[MS-B86bl] cadmium mercury telluride (Cd₂HgTe₃) (space group Imm2), (100) surface plane, 9.2 Å thick layer: calculated smallest valence-to-conduction band gap at the same k-point = 1.246 eV
[HSE] TiMo₁₁ intermetallic (space group Cmmm), (010) surface plane, 19.9 Å thick layer (remark: doubtful: it includes the strain energy of another functional's geometry): specific surface energy = 3.24 J/m²
[PET-OMat-S (machine-learned potential)] Hf3Zr2V3N8 (space group R3m): compression modulus = 230 GPa
[mBEEF] Hf3Ti2S4Se6 (space group Cm), sheet, 2 layers: calculated smallest valence-to-conduction band gap at the same k-point = 0.462 eV